Ba2GeO4 (I4/mmm, #139), +1% strain applied along the [001] axis by r2SCAN → lowest zone-centre optic mode frequency (negative when imaginary) 103.2 cm⁻¹
SnMgSb2 (I-42d, #122) by B1WC → theoretical minimum direct band gap 0.982 eV
Pd2NbZr7 (Amm2, #38) by PBEsol → average volume per atom 19.8 Å³ per atom
PtCa2O4 (Cmmm, #65) by r²SCAN+D3(BJ)-ATM → static dielectric constant κ 9.4
MgCa2N2 (C2/m, #12), -1% (001) biaxial strain by r²SCAN+D3(BJ)-ATM → strain energy per atom 1.775 meV atom⁻¹, average of the two in-plane principal stresses (tension taken as positive) -1.686 GPa
Mo3HfSe2Te6 (P3m1, #156) by r²SCAN+rVV10 → E_f -0.52 eV/atom
Sn2AuSb (R-3m, #166), +3% (0001) biaxial strain by PET-OMAD-S (machine-learned potential) (remark: without LO-TO splitting) → highest phonon wavenumber at q = 0 (without LO–TO splitting) 115 cm⁻¹
Ga3In3Sb2As3P (Cm, #8) by PBEsol → bulk modulus 56 GPa